We ran PBEsol+DMFT on a neutral hydrogen vacancy in H6Cu3ZnO6Cl2 (space group P-3m1) (36-atom simulation cell) and found that its maximum dynamically screened moment of a d shell in the paramagnetic state is 0.896 μB and its max. d-shell μ_inst is 0.954 μB.
When the (100) surface of CaFe2SiP (space group I4mm) (7.7 Å film) is calculated with PBEsol+DMFT, the maximum dynamically screened moment of a d shell in the paramagnetic state is 1.478 μB, the max. d-shell μ_inst is 2.066 μB and the effective mass enhancement is 2.856.
When MnB2TiO6 (space group R-3) is calculated with PBEsol+DMFT, the maximum dynamically screened moment of a d shell in the paramagnetic state is 4.850 μB and the max. d-shell μ_inst is 4.865 μB.
We ran PBEsol+DMFT on substitutional gold on the platinum site in HfPtNi4 (space group F-43m) (1 out of 4) and found that its maximum dynamically screened moment of a d shell in the paramagnetic state is 0.143 μB and its max. d-shell μ_inst is 1.024 μB.
We ran PBEsol+DMFT on RuBi2O6 (space group C2/m) and found that its maximum dynamically screened moment of a d shell in the paramagnetic state is 0.262 μB and its max. d-shell μ_inst is 1.677 μB.
We ran PBEsol+DMFT on the (10-10) surface of Ca3MnGa3Ge2 (space group P-62m) (12.0 Å film) and found that its maximum dynamically screened moment of a d shell in the paramagnetic state is 3.384 μB and its max. d-shell μ_inst is 3.533 μB.
We ran PBEsol+DMFT on V3CrSe8 (space group R-3m) and found that its maximum dynamically screened moment of a d shell in the paramagnetic state is 2.702 μB and its max. d-shell μ_inst is 3.079 μB.
When L12 VCo3 is calculated with PBEsol+DMFT, the maximum dynamically screened moment of a d shell in the paramagnetic state is 0.212 μB, the max. d-shell μ_inst is 1.844 μB and the effective mass enhancement is 1.489.
We ran PBEsol+DMFT on K2MnI5 (space group I4mm) and found that its maximum dynamically screened moment of a d shell in the paramagnetic state is 4.358 μB and its max. d-shell μ_inst is 4.435 μB.
We ran PBEsol+DMFT on a neutral manganese vacancy in H2MnAsO5 (space group C2/c) (36-atom simulation cell) (remark: not the ground state) and found that its maximum dynamically screened moment of a d shell in the paramagnetic state is 2.985 μB and its max. d-shell μ_inst is 3.173 μB.
We ran PBEsol+DMFT on Pt substituting for Ir in Ir2NiGa (space group Fm-3m) (1 in 16) and found that its maximum dynamically screened moment of a d shell in the paramagnetic state is 0.377 μB and its max. d-shell μ_inst is 1.073 μB.
When the (11-20) surface plane of ZrCo2P2 (space group P-3m1) (7.3 Å thick) is calculated with PBEsol+DMFT, the maximum dynamically screened moment of a d shell in the paramagnetic state is 0.481 μB, the max. d-shell μ_inst is 1.455 μB and the effective mass enhancement is 1.448.
When MnFeAl2 (space group Fm-3m) is calculated with PBEsol+DMFT, the maximum dynamically screened moment of a d shell in the paramagnetic state is 2.189 μB and the max. d-shell μ_inst is 2.650 μB.
We ran PBEsol+DMFT on Ti3In (space group I4/mmm) and found that its maximum dynamically screened moment of a d shell in the paramagnetic state is 0.229 μB, its max. d-shell μ_inst is 1.684 μB and its effective mass enhancement is 1.258.
We ran PBEsol+DMFT on the (110) surface of VCo8 (space group I4/mmm) (5.2 Å film) and found that its maximum dynamically screened moment of a d shell in the paramagnetic state is 1.051 μB, its max. d-shell μ_inst is 1.865 μB and its effective mass enhancement is 2.734.
When the (110) surface plane of Cr8Co (space group I4/mmm) (11.9 Å thick) is calculated with PBEsol+DMFT, the maximum dynamically screened moment of a d shell in the paramagnetic state is 1.218 μB, the max. d-shell μ_inst is 2.468 μB and the effective mass enhancement is 2.017.
When Li2MnTeO6 (space group R3) is calculated with PBEsol+DMFT, the maximum dynamically screened moment of a d shell in the paramagnetic state is 2.955 μB and the max. d-shell μ_inst is 3.154 μB.
When Nb6FeSn (space group Pm-3) is calculated with PBEsol+DMFT, the maximum dynamically screened moment of a d shell in the paramagnetic state is 0.857 μB and the max. d-shell μ_inst is 2.102 μB.
When a neutral oxygen vacancy in MgMnTeO6 (space group P312) (27-atom simulation cell) is calculated with PBEsol+DMFT (remark: not the ground state), the maximum dynamically screened moment of a d shell in the paramagnetic state is 3.175 μB and the max. d-shell μ_inst is 3.370 μB.
When a neutral Nb-on-Fe antisite in Nb2FePtSn2 (space group I-42d) (24-atom cell) is calculated with PBEsol+DMFT, the maximum dynamically screened moment of a d shell in the paramagnetic state is 0.285 μB and the max. d-shell μ_inst is 1.747 μB.
When a sheet of Ni2BiS (space group Pmma) (1 layer) is calculated with PBEsol+DMFT, the maximum dynamically screened moment of a d shell in the paramagnetic state is 0.056 μB, the max. d-shell μ_inst is 0.998 μB and the effective mass enhancement is 1.239.
We ran PBEsol+DMFT on Ga substituting for Mn in MnB2 (space group P6/mmm) (1 in 8) (remark: not the ground state) and found that its maximum dynamically screened moment of a d shell in the paramagnetic state is 1.786 μB and its max. d-shell μ_inst is 2.458 μB.
When TiPt3Cu2 (space group P2/m) is calculated with PBEsol+DMFT, the maximum dynamically screened moment of a d shell in the paramagnetic state is 0.090 μB, the max. d-shell μ_inst is 1.557 μB and the effective mass enhancement is 1.050.
We ran PBEsol+DMFT on Fe3Mo3Co (space group I4mm) and found that its maximum dynamically screened moment of a d shell in the paramagnetic state is 1.661 μB and its max. d-shell μ_inst is 2.235 μB.